| Formula | Method | Remark | Result |
|---|---|---|---|
| gas-phase reaction between GeCl2 and GeH3 yielding GeCl and GeH3Cl by abstraction | r²SCAN-D4 on a saddle from the learned potential OrbMol-v2 | not checked against measurements; DFT didn't confirm this saddle | E_elec(TS) − E_elec(separated reactants) on the doublet surface -21.8 kJ mol⁻¹ |
| gas-phase conversion of RuH2(O)F2 to RuH3(O)F via protonolysis by H2 with release of HF | PW6B95-D3(BJ) on a saddle from the learned potential OrbMol-v2 | not checked against measurements; DFT didn't confirm this saddle; a species has a lower, rearranged form | electronic energy of the singlet transition state relative to the separated reactants 111.1 kJ mol⁻¹ |
| vapor-phase ligand metathesis of WOF4 with TiCl4 giving WOClF3 and TiCl3F | PW6B95-D3(BJ) on a saddle from the learned potential OrbMol-v2 | not checked against measurements; DFT didn't confirm this saddle | TS electronic energy relative to the isolated reactants (singlet surface, step 2 of 2) -22.1 kJ mol⁻¹ |
| vapor-phase ligand metathesis of RhH2Cl with BH3 giving RhH3 and BH2Cl | r²SCAN-D4 on a saddle from the learned potential OrbMol-v2 | not checked against measurements; DFT didn't confirm this saddle | electronic energy of the singlet transition state relative to the separated reactants -136.7 kJ mol⁻¹ |
| the gas-phase ligand exchange Ti(N(CH3)2)2Cl2 + Zn(C2H5)2 → Ti(N(CH3)2)2(C2H5)Cl + Zn(C2H5)Cl | PBE0-D3(BJ) on a saddle from the learned potential OrbMol-v2 | not checked against measurements; DFT didn't confirm this saddle | electronic energy of the singlet transition state relative to the separated reactants -12.7 kJ mol⁻¹ |
| the gas-phase ligand exchange RuF5 + Al(CH3)2Cl → RuClF4 + Al(CH3)2F | PBE0-D3(BJ) on a saddle from the learned potential OrbMol-v2 | not checked against measurements; DFT didn't confirm this saddle | transition-state electronic energy relative to the separated reactants (quartet path, step 2 of 2) -178.2 kJ/mol |
| abstraction Si(OCH3)4(g) + F(g) → Si(OCH2)(OCH3)3(g) + HF(g) | PW6B95-D3(BJ) on a saddle from the learned potential OrbMol-v2 | not checked against measurements; DFT didn't confirm this saddle | E_elec(TS) − E_elec(separated reactants) on the doublet surface -11.4 kJ mol⁻¹ |
| abstraction Al(C2H5)3(g) + Cl(g) → Al(CH3CH)(C2H5)2(g) + HCl(g) | PW6B95-D3(BJ) on a saddle from the learned potential OrbMol-v2 | not checked against measurements; DFT didn't confirm this saddle | E_elec(TS) − E_elec(separated reactants) on the doublet surface -69.8 kJ mol⁻¹ |
| gas-phase oxidative addition of CH3OH to MoBr4 to form MoH(CH3O)Br4 | PW6B95-D3(BJ) on a saddle from the learned potential OrbMol-v2 | not checked against measurements; DFT didn't confirm this saddle | transition-state electronic energy relative to the separated reactants, triplet path 217.7 kJ mol⁻¹ |
| gas-phase oxidative addition of HI to RuCl2(CO)2 to form RuHCl2I(CO)2 | PW6B95-D3(BJ) on a saddle from the learned potential OrbMol-v2 | not checked against measurements; DFT didn't confirm this saddle | TS electronic energy relative to the isolated reactants (singlet surface, step 2 of 2) 32.8 kJ mol⁻¹ |